DFT results

Fe2BeSi in I4/mmm, no. 139 was studied in r2SCAN, where its magnetic moment equals 0.0 μB/atom.